Simulation summary

Q: What does LDA give for AlN/GaN gated with NbC (strain = −2.4%, barrier thickness = 11 ML, In in channel layer no. 4) (remark: planes in order from the GaN)?
A: The sheet density is 18.2 10¹²/cm², the mean barrier height is 2.28 eV, the least buckling of a nitride plane is 0.59 Å, the depth of the electron gas is 7.81 Å and the subband splitting is 1.20 eV.

Q: What does a learned potential, on a structure that the potential relaxed and DFT didn't give for MgRh2In2 (space group I4/mmm)?
A: The volume by a learned potential, on a structure that it relaxed and DFT didn't is 16.90 Å³ per atom, the formation energy by a learned potential, on a structure that it relaxed and DFT didn't is -0.383 eV per atom and the energy above rivals by a learned potential, on a structure that it relaxed and DFT didn't is 138 meV per atom.

Task: estimate the r2SCAN result for tetragonal La4Ni2ZnSn (space group #140).
Answer: volume 26.8 Å³ per atom

Task: estimate the r2SCAN result for BaPtCu (space group P63/mmc).
Answer: formation energy -0.52 eV per atom

Task: estimate the r2SCAN result for tetragonal ZrNi2Si2 (space group #139).
Answer: density 6.48 g/cm³, energy above competing phases -43 meV/atom, cohesive energy 5.71 eV/atom and states at Fermi level 0.51 per eV per atom

Q: What does r2SCAN give for LaB3O6 (space group C2/c)?
A: The formation energy is -2.98 eV per atom.

Task: estimate the PBE result for the (0001) rhombohedral K4Au7Ge2 surface (space group #166).
Answer: surface energy 0.28 J/m²

Q: What does r2SCAN give for tetragonal MnGaGe (space group #129)?
A: The formation energy is -0.12 eV per atom.

Q: What does r2SCAN give for LaNdThAl6 (space group P-6m2) (remark: 4f moments left out)?
A: The net magnetic moment is 0.00 μB per atom.

Q: What does r2SCAN give for Li4BaNi (space group P4/nbm)?
A: The volume is 24.3 Å³ per atom.

Task: estimate the PBEsol result for MoS2: monolayer MoS2 with 2 C and 2 H added, and 2 S removed, structure edb2a6.
Answer: energy from the start 0.60 eV

Task: estimate the r²SCAN+rVV10 result for rhombohedral TlYTe2 (space group #166).
Answer: density 6.65 g/cm³, energy above competing phases -54 meV/atom and cohesive energy 4.15 eV/atom
When it is measured, the density is 6.49 g/cm³ (α-NaFeO2 type, X-ray density).

Task: estimate the r²SCAN+rVV10 result for the (100) monoclinic Cs2Cu(SH)S surface (space group #12) (alternative termination).
Answer: surface energy 0.22 J/m²

Q: What does r²SCAN+rVV10 give for the (101) orthorhombic HfPdGe surface (space group #62)?
A: The surface energy is 2.31 J/m².

Task: estimate the r²SCAN+rVV10 result for cubic Rb2SeF6 (space group #225).
Answer: density 3.92 g/cm³, energy above competing phases 21 meV/atom and cohesive energy 3.50 eV/atom

Q: What does r2SCAN give for zinc blende BePo?
A: The volume is 25.3 Å³ per atom.

Task: estimate the r²SCAN+rVV10 result for Pb(OH)2 (space group P-3m1).
Answer: formation energy -1.07 eV per atom
Measurements on Pb(OH)2 (orthorhombic) find a formation enthalpy of -514.6 kJ/mol (298 K).

Q: What does r²SCAN+rVV10 give for orthorhombic BaSbO2Cl (space group #63)?
A: The density is 5.27 g/cm³, the energy above competing phases is -58 meV/atom and the cohesive energy is 4.80 eV/atom.

Task: estimate the r²SCAN+rVV10 result for cubic La2P (space group #225).
Answer: density 5.93 g/cm³, energy above competing phases 125 meV/atom, cohesive energy 5.09 eV/atom and states at Fermi level 0.60 per eV per atom

Q: What does r2SCAN give for monoclinic La2Ni2Zn (space group #15)?
A: The net magnetic moment is 0.00 μB per atom.

Task: estimate the r2SCAN result for the (310) surface of NiBe (space group Pm-3m) (no spin).
Answer: surface energy 2.78 J/m²

Q: What does r²SCAN+rVV10 give for trigonal Cd2OF2 (space group #164)?
A: The density is 7.16 g/cm³, the energy above competing phases is 63 meV/atom and the cohesive energy is 3.44 eV/atom.

Task: estimate the PBE result for TaC/HfO2 (1.4 nm)/SiO2 (0.5 nm) with 3 N in the oxygen plane and 3 Ru in the contact plane.
Answer: threshold voltage 0.295 V, channel charge 8.09 10¹²/cm², effective work function 4.48 eV and work of separation 5.43 J/m²

Task: estimate the r2SCAN result for TaPd2 (space group Immm).
Answer: density 14.03 g/cm³, energy above competing phases -11 meV/atom, cohesive energy 5.84 eV/atom and states at Fermi level 0.57 per eV per atom